SrCa3Zn (Cm) by PBEsol → Debye temperature Θ_D from the average sound velocity 179.3 K
VCo2NiSi5 (Imm2), (100) surface, 7.5 Å film by PBEsol → work function φ 4.8 eV
marcasite-type NiSe2, (001) surface plane, 3.6 Å slab by HSE06 (remark: doubtful) → calculated band-gap energy 0.9 eV
Ti2TaNi (P4/mmm), (110) surface, 8.4 Å film by WC → work function φ 4.2 eV
Hf3Zr3S2Se10 (Cm) by B3LYP (remark: doubtful: it includes the strain energy of another functional's geometry) → formation energy referenced to the P31m phases of Zr3SSe5 and Hf3SSe5 0.591 meV atom⁻¹
La3CrAl3Ge2 (P-62m), (10-10) surface plane, 6.2 Å slab by r2SCAN → γ_surf 1.1 J/m2
Ti3Pt (Pm-3n), Ir substituting for Ti, 1 in 24 by r2SCAN+SOC → substitution energy E_sub -1.4 eV
AgSCO3F3 (R-3) by rev-vdW-DF2 → calculated band-gap energy 2.7 eV
ordered Al0.5Ga1.5Te5 (P1) by rVV10 (remark: doubtful: it relaxed to a cell whose proportions differ from the given one's by over 8%) → hole conductivity effective mass (directional harmonic mean) 0.274 m_e, Voigt–Reuss–Hill shear modulus 13.15 GPa, E_Hill 33.01 GPa, maximum phonon frequency at Γ (simulation cell) 323.8 cm⁻¹, formation energy referenced to the C2/m phases of Al2Te5 and Ga2Te5 0.454 meV atom⁻¹, Poisson's ratio (Voigt–Reuss–Hill average) 0.255
Rb2LiCrI6 (P-3m1) by PBEsol (remark: without LO-TO splitting) → ω_max(Γ) 275 cm⁻¹
TlSe-type In0.5Ga0.5Se, (100) surface plane, 8.1 Å slab by v2-sregTM → work function φ 5.1 eV
Zr3Fe2Au, (101)-oriented film, approximately 9 Å thick, indexed in the unit cell of the ordered structure by r2SCAN → average DOS within approximately ±0.2 eV of the Fermi level 0.933 states/eV per atom
WSnS2Te2 (Cm) by r2SCAN+rVV10 → unit-cell parameter a 13.16 Å, cell length b 3.416 Å, unit-cell parameter c 6.862 Å, ρ_calc 6.859 g/cm3, mean nearest-neighbour distance 2.550 Å, angle β between the conventional lattice vectors a and c 102.6 degrees
HfTiV2O8 (Cmmm) by r2SCAN+rVV10 → net magnetic moment μ 0.2 Bohr magnetons per atom
IrPt5Pd4Si5 (C2), intermediate pair by MACE-MPA-0 (machine-learned potential) (remark: doubtful: the cells may differ in a second way, such as a distortion that only some of them made, so their differences needn't come from the stated change) → defect–defect interaction energy (negative if attractive) 0.158 eV
Ti2CuAl3 (R-3m), neutral point defect Ti_{Cu}, 48 atoms per supercell, pure elements as reference by PBEsol → ΔE_f 1.2 eV
Sc4GaAlN2 (P-6m2) by LDA → average DOS within approximately ±0.2 eV of the Fermi level 0.562 states/eV per atom
CdHg4Se3Te2 (Imm2), (100) surface plane, 8.9 Å slab by HSEsol → calculated band-gap energy 1.2 eV
Sn2AsTe (P-3m1), neutral point defect v_{Sn} (next to 6 Te), supercell size: 36 atoms by BEEF-vdW → average DOS within approximately ±0.4 eV of the Fermi level 0.453 states/eV per atom
double perovskite La2NiPtO6, neutral point defect v_{O} (site 3 of 3), supercell size: 40 atoms by TASK → total spin magnetic moment of the cell 7.999 μB, max. atomic spin moment m_s 1.626 μB
PdNiCuIn2 (P3m1) by HSE06 → average DOS within approximately ±0.4 eV of the Fermi level 0.384 states/eV per atom
Hf3Zr3C4N2 (P-3m1), neutral point defect v_{Hf} (next to 6 C), 36 atoms per supercell, pure elements as reference by vdW-DF2 (remark: doubtful: it includes the strain energy of another functional's geometry) → ΔE_f 6.5 eV
Ca2PbI6 (P-31m), neutral point defect H_{i}, supercell size: 27 atoms by r2SCAN+D3(BJ) (remark: doubtful) → max. atomic spin moment m_s 0.496 μB
Ba2CaPd3Bi4 (P-4m2), neutral point defect v_{Pd} (5-fold site), supercell size: 30 atoms by r2SCAN+SOC → average DOS within approximately ±0.4 eV of the Fermi level 0.469 states/eV per atom
NiAu2 (C2/m), (001) surface plane, 20.1 Å slab by PBEsol → mean nearest-neighbour distance 2.557 Å, film thickness measured between the outermost atomic centers 18.67 Å, minimum interatomic distance 2.436 Å
Nb8Fe (Fmmm), (010) surface plane, 9.7 Å slab by HSEsol → work function φ 4.0 eV
Sr2OTe (Cmcm) by HSE06 → formation energy -2.3 eV/atom
ordered GaAs0.625Sb0.375 (Pmm2), neutral point defect v_{As} (site 3 of 4), 32 atoms per supercell, pure elements as reference by PBEsol → ΔE_f 3.0 eV
Hf2ZrSnS8 (C2/m), sheet, 2 layers by HSE12 → CBM depth below vacuum 5.3 eV
GaIn2N3 (Cc) by evGW@r2SCAN → energy at which optical absorption first reaches 10 per micrometre 2.311 eV, reflectance (589 nm) 20.20 %, refractive index at 589 nm 2.556, extinction coefficient at 589 nm 0.409, refractive index at 193 nm 2.389, extinction coefficient at 193 nm 1.261
Co2Ni3Cu2 (I4mm), neutral point defect v_{Cu} (next to 8 Cu and 4 Ni), supercell size: 35 atoms by r2SCAN → mean outward displacement of first-shell atoms from the defect site -0.031 Å, largest displacement of a host atom 0.052 Å
Sr2Ni3 (Cmce) by r2SCAN+rVV10 → formation energy 0.1 eV/atom